Computed values

At the BLYP level, a Si-on-In substitution (Si_In) (site 1 of 2) in CuInS5Zn3 (space group P1) (1 in 4) (remark: doubtful: it includes the strain energy of another functional's geometry) shows a substitutional energy of 1.65 eV. According to r2SCAN, a neutral vacancy on the Ge sublattice (V_Ge) in a sheet of AlGeTe3 (40-atom cell) has an electron work function of 5.61 eV.